Simulation summary

CaPtInSn (Cmc2$_1$, orthorhombic), at 2 GPa by PET-MAD-S 1.6 (machine-learned potential) => incompressibility 74 GPa
Zn2ScPN4 (I-4), on the lattice of Zn2GaPN4 by DFT-PBEsol => calculated E$_g$ (direct) 3.000 eV